formula & space group & functional & remark & p-type Fermi-level pinning energy relative to the valence band maximum [eV] & n-type doping limit below the CBM [eV] \\
\hline
monoclinic GeS & P2$_1$/m & r2SCAN+rVV10 with HSE06 band edges & The perfect crystal gains by a distortion that a defect or a carrier set off in another calculation, so it is probably unstable at 0 K, and these numbers are for the undistorted form & -0.77 & 0.12 \\
Rb3Pr3P4S16 & P-1 & r2SCAN+rVV10 with HSE06 band edges & - & 0.55 & 1.05 \\
tetragonal ordered AlSb$_{0.5}$As$_{0.5}$ & I$\bar{4}$2d & r2SCAN+rVV10 with HSE06 band edges & - & -0.42 & -0.31 \\
tetragonal strontium sulfide SrS$_2$ & I4/mcm & r2SCAN with HSE06 band edges & - & -1.28 & 1.34 \\
monoclinic calcium lanthanum silver telluride CaLaAgTe$_3$ & P2$_1$/m & r2SCAN+rVV10 with HSE06 band edges & - & 0.40 & 0.15 \\
rhombohedral double perovskite BiBa$_2$SbO$_6$ & - & r2SCAN with HSE06 band edges & - & 0.17 & 0.90 \\
tetragonal intermetallic FeAl$_3$ & P4$_2$/mnm & r2SCAN with HSE06 band edges & - & -0.32 & -0.69 \\
orthorhombic ordered Ba$_{1.5}$Ca$_{0.5}$Si & Ibam & r2SCAN with HSE06 band edges & - & -0.28 & -0.70 \\